First-principles data

At the r2SCAN+rVV10 level, a surface F atom (bonded to Zr; level with the surface's top heavy atom; one of 3 alike) of fluorinated monoclinic ZrO2(-111) with a surface F density of 18.0 × 10¹⁴ cm⁻² (remark: the surface is metastable, as it has a lower form) shows a F–Zr bond length of 1.89 Å.